At the r2SCAN shifted to the HSE06 gap level, Rb2Zn2OS2 [No. 12] shows a direct-transition absorption onset at α = 1 × 10⁴ cm⁻¹ of 3.66 eV, a computed absorption onset energy minus bandgap of 0.08 eV, a direct-transition absorption onset at α = 10 × 10⁴ cm⁻¹ of 4.52 eV, a direct optical absorption coefficient α at λ = 589 nm of 0.00 per μm and a theoretical maximum power conversion efficiency of a 0.5 μm thick solar cell from direct absorption of 0.7 %.
According to r2SCAN+rVV10 shifted to the HSE06 gap, C20H44N4NiO4P2S4 [No. 2] has a direct-transition absorption onset at α = 1 × 10⁴ cm⁻¹ of 5.02 eV, a computed absorption onset energy minus bandgap of 1.17 eV, a direct-transition absorption onset at α = 10 × 10⁴ cm⁻¹ of 5.07 eV, a direct optical absorption coefficient α at λ = 589 nm of 0.00 per μm and a theoretical maximum power conversion efficiency of a 0.5 μm thick solar cell from direct absorption of 0.0 %.
According to r2SCAN shifted to the HSE06 gap, Li4CdO3 [No. 166] has a direct-transition absorption onset at α = 1 × 10⁴ cm⁻¹ of 4.49 eV, a computed absorption onset energy minus bandgap of 0.35 eV, a direct-transition absorption onset at α = 10 × 10⁴ cm⁻¹ of 4.94 eV, a direct optical absorption coefficient α at λ = 589 nm of 0.00 per μm and a theoretical maximum power conversion efficiency of a 0.5 μm thick solar cell from direct absorption of 0.0 %.
At the r2SCAN+U shifted to the HSE06 gap level, FeAl(BO3)2 [No. 148] shows a direct-transition absorption onset at α = 1 × 10⁴ cm⁻¹ of 3.91 eV, a computed absorption onset energy minus bandgap of 0.10 eV, a direct-transition absorption onset at α = 10 × 10⁴ cm⁻¹ of 4.09 eV, a direct optical absorption coefficient α at λ = 589 nm of 0.00 per μm and a theoretical maximum power conversion efficiency of a 0.5 μm thick solar cell from direct absorption of 0.1 %.